tetragonal Ag2Pd4Ba (I4/mmm, tetragonal)
functional: r2SCAN meta-GGA
mean Bader charge (Ba): 1.25 e
mean Bader charge (Pd): -0.31 e
mean Bader charge (Ag): 0.00 e

orthorhombic Ba3Na4P4 (Immm, orthorhombic)
functional: r²SCAN+rVV10
mean Bader charge (Na): 0.77 e
mean Bader charge (Ba): 1.27 e
mean Bader charge (P): -1.73 e

Rb6I2Cl3 (C2/m)
functional: r²SCAN+rVV10
mean Bader charge (Rb): 0.80 e
mean Bader charge (I): -0.84 e
mean Bader charge (Cl): -0.88 e

CsKSiTe2Se (C2/m)
functional: r²SCAN+rVV10
mean Bader charge (Cs): 0.79 e
mean Bader charge (K): 0.82 e
mean Bader charge (Si): 1.38 e
mean Bader charge (Te): -0.85 e
mean Bader charge (Se): -1.29 e

orthorhombic FeYSi (Pnma, orthorhombic)
functional: r2SCAN meta-GGA
mean Bader charge (Y): 1.59 e
mean Bader charge (Fe): -0.26 e
mean Bader charge (Si): -1.33 e

monoclinic C14H13N3O3S (P21, monoclinic)
functional: r²SCAN+rVV10
mean Bader charge (C): 0.16 e
mean Bader charge (H): 0.21 e
mean Bader charge (O): -1.34 e
mean Bader charge (N): -1.40 e
mean Bader charge (S): 3.19 e

monoclinic Ta12BaS16 (Cm, monoclinic)
functional: r2SCAN meta-GGA
mean Bader charge (Ba): 1.59 e
mean Bader charge (Ta): 1.43 e
mean Bader charge (S): -1.17 e

LaPd4Cu2 (I4/mmm)
functional: r2SCAN meta-GGA
mean Bader charge (La): 1.58 e
mean Bader charge (Pd): -0.45 e
mean Bader charge (Cu): 0.11 e

orthorhombic Sc4As3P (Cmmm, orthorhombic)
functional: r2SCAN meta-GGA
mean Bader charge (Sc): 1.69 e
mean Bader charge (As): -1.66 e
mean Bader charge (P): -1.76 e

rhombohedral NiFe2P3O12 (R-3c, rhombohedral)
functional: r²SCAN+U
mean Bader charge (Ni): 1.47 e
mean Bader charge (Fe): 2.07 e
mean Bader charge (P): 3.90 e
mean Bader charge (O): -1.44 e

hexagonal PtTa4Zr9 (P63/mmc, hexagonal)
functional: r2SCAN meta-GGA
mean Bader charge (Zr): 0.80 e
mean Bader charge (Ta): -1.18 e
mean Bader charge (Pt): -2.51 e

tetragonal Ag6BaSe4 (I4/mmm, tetragonal)
functional: r2SCAN meta-GGA
mean Bader charge (Ag): 0.30 e
mean Bader charge (Ba): 1.46 e
mean Bader charge (Se): -0.81 e

Ba4InI2Br (P2/m)
functional: r²SCAN+rVV10
mean Bader charge (Ba): 1.21 e
mean Bader charge (In): -2.00 e
mean Bader charge (I): -0.94 e
mean Bader charge (Br): -0.96 e

monoclinic IrK2Te3O12 (C2/m, monoclinic)
functional: r2SCAN meta-GGA
mean Bader charge (K): 0.92 e
mean Bader charge (Ir): 1.93 e
mean Bader charge (Te): 3.44 e
mean Bader charge (O): -1.17 e

YCu2 (P6/mmm)
functional: r2SCAN meta-GGA
mean Bader charge (Y): 1.68 e
mean Bader charge (Cu): -0.84 e

SnMo6S8 (R-3)
functional: r2SCAN meta-GGA
mean Bader charge (Sn): 1.20 e
mean Bader charge (Mo): 1.02 e
mean Bader charge (S): -0.91 e